Simulation summary

With r²SCAN, we obtain for monoclinic SrSnP2O8 (C2/m) a direction-averaged optical dielectric constant of 2.771 and a directionally averaged long-wavelength refractive index of 1.665.
Calculations on monoclinic InWN3 (P21/m) with r²SCAN (remark: doubtful: the cell may not be fully relaxed) yield a direction-averaged optical dielectric constant of 7.529.
Calculations on tetragonal Rb2TiBrCl5 (I4mm) with LDA yield a direction-averaged optical dielectric constant of 3.569, a directionally averaged long-wavelength refractive index of 1.889 and a double refraction (n_e − n_o) of 0.047.
With r²SCAN, we obtain for rhombohedral Ag3CuS2 (R-3m) a direction-averaged optical dielectric constant of 5.799 and a directionally averaged long-wavelength refractive index of 2.408.
Calculations on Rb2BiSbO4 (C2) with PBEsol yield a direction-averaged optical dielectric constant of 3.925 and a directionally averaged long-wavelength refractive index of 1.981.
With r²SCAN, we obtain for tetragonal Li2Ca4PNSe2 (I4/mmm) a direction-averaged optical dielectric constant of 6.001 and a directionally averaged long-wavelength refractive index of 2.450.
Calculations on monoclinic Ba2CdCaSe4 (P2/m) (keeping the Ba2SrCaSe4 lattice) with PBEsol (remark: doubtful) yield a direction-averaged optical dielectric constant of 6.861 and a directionally averaged long-wavelength refractive index of 2.619.
With PBEsol, we obtain for monoclinic AlSiAs (Cm) (remark: doubtful) a direction-averaged optical dielectric constant of 11.14 and a directionally averaged long-wavelength refractive index of 3.337.
With r²SCAN, we obtain for tetragonal Cs2TeF4Cl2 (I4/mmm) a direction-averaged optical dielectric constant of 2.309, a directionally averaged long-wavelength refractive index of 1.520 and a double refraction (n_e − n_o) of 0.157.
With r²SCAN, we obtain for monoclinic VBiO5 (C2/c) (biaxial ε_∥ = +1.5%, (001) plane) (remark: doubtful) a direction-averaged optical dielectric constant of 4.582 and a directionally averaged long-wavelength refractive index of 2.140.
Calculations on rhombohedral CaAl2B2O7 (R32) (P = 2 GPa) with PBEsol yield a direction-averaged optical dielectric constant of 2.540, a directionally averaged long-wavelength refractive index of 1.594 and a double refraction (n_e − n_o) of -0.077.
Calculations on triclinic ZnInAlSe3S (P1) with PBEsol yield a direction-averaged optical dielectric constant of 6.939 and a directionally averaged long-wavelength refractive index of 2.634.
Calculations on rhombohedral NaCa2AgBr6 (R3) with r2SCAN+D3(BJ)-ATM yield a direction-averaged optical dielectric constant of 3.180, a directionally averaged long-wavelength refractive index of 1.783 and a double refraction (n_e − n_o) of -0.004.
With r²SCAN, we obtain for monoclinic SrInClBr2 (P21/m) a direction-averaged optical dielectric constant of 3.539 and a directionally averaged long-wavelength refractive index of 1.881.
With PBEsol, we obtain for orthorhombic InGaAl3As5 (Imm2) (remark: doubtful) a direction-averaged optical dielectric constant of 11.20 and a directionally averaged long-wavelength refractive index of 3.346.
Calculations on orthorhombic RbKAuP (Ama2) with PBEsol (remark: doubtful) yield a direction-averaged optical dielectric constant of 6.961 and a directionally averaged long-wavelength refractive index of 2.638.